Computed values

| formula | space group | case | functional | computed smallest valence-to-conduction band gap at the same k-point [eV] |
|---|---|---|---|---|
| C2Cl4N3P | Cmcm | -0.5% biaxial strain in the (001) plane | optB86b-vdW | 3.716 |
| ZrSeS | P-4m2 | +1% uniaxial strain along [100] | HSE06 | 0.743 |